Calculations on Sb on Al's site in wurtzite AlN [P63mc] (charge -2, no free-carrier scattering, 1e20 defects/cm³) with PBEsol (partly with r2SCAN force constants) + T-matrix and Boltzmann transport (remark: the same calculation in r2SCAN missed its lab check on dopants that give free carriers; the defect's scattering is probably a little low; from a small supercell, whose images affect the defect strongly) yield a mean phonon-defect scattering rate from the force-constant change alone (2 THz) of 3.7 ns⁻¹, a mean phonon-defect scattering rate from the force-constant change alone (3 THz) of 86 ns⁻¹, a mean phonon-defect scattering rate from the force-constant change alone (4 THz) of 120 ns⁻¹, a mean phonon-defect scattering rate from the force-constant change alone (6 THz) of 210 ns⁻¹, a mean phonon-defect scattering rate from the force-constant change alone (8 THz) of 210 ns⁻¹ and a mean phonon-defect scattering rate from the force-constant change alone (12 THz) of 140 ns⁻¹. Calculations on a tungsten dopant on a silicon site (W_Si) in 3C-silicon carbide (1E20 defects/cc, defect charge +2, free-carrier scattering off) with r2SCAN + T-matrix and Boltzmann transport (remark: this method missed its lab check on dopants that give free carriers; the defect's scattering is probably a little low) yield a mean phonon-defect scattering rate from the force-constant change alone (2 THz) of 0.14 ns⁻¹, a mean phonon-defect scattering rate from the force-constant change alone (3 THz) of 0.73 ns⁻¹, a mean phonon-defect scattering rate from the force-constant change alone (4 THz) of 2.3 ns⁻¹, a mean phonon-defect scattering rate from the force-constant change alone (6 THz) of 11 ns⁻¹, a mean phonon-defect scattering rate from the force-constant change alone (8 THz) of 37 ns⁻¹ and a mean phonon-defect scattering rate from the force-constant change alone (12 THz) of 47 ns⁻¹. With HSE06 (partly with r2SCAN force constants) + T-matrix and Boltzmann transport, we obtain for a substitutional nitrogen impurity (N_C) in diamond (carbon) (1E20 defects/cc, defect charge -1, free-carrier scattering off) (remark: the same calculation in r2SCAN missed its lab check on dopants that give free carriers; from a small supercell, whose images affect the defect strongly) a mean phonon-defect scattering rate from the force-constant change alone (4 THz) of 0.21 ns⁻¹, a mean phonon-defect scattering rate from the force-constant change alone (6 THz) of 1.2 ns⁻¹, a mean phonon-defect scattering rate from the force-constant change alone (8 THz) of 4.6 ns⁻¹, a mean phonon-defect scattering rate from the force-constant change alone (12 THz) of 43 ns⁻¹, a mean phonon-defect scattering rate from the force-constant change alone (16 THz) of 130 ns⁻¹ and a mean phonon-defect scattering rate from the force-constant change alone (24 THz) of 63 ns⁻¹. Calculations on a barium dopant on a magnesium site (Ba_Mg) in magnesium oxide (1 × 10²⁰ neutral defects per cubic centimeter) with r2SCAN + T-matrix and Boltzmann transport (remark: this method missed its lab check) yield a mean phonon-defect scattering rate from the force-constant change alone (2 THz) of 0.72 ns⁻¹, a mean phonon-defect scattering rate from the force-constant change alone (3 THz) of 4.5 ns⁻¹, a mean phonon-defect scattering rate from the force-constant change alone (4 THz) of 25 ns⁻¹, a mean phonon-defect scattering rate from the force-constant change alone (6 THz) of 200 ns⁻¹, a mean phonon-defect scattering rate from the force-constant change alone (8 THz) of 180 ns⁻¹ and a mean phonon-defect scattering rate from the force-constant change alone (12 THz) of 240 ns⁻¹.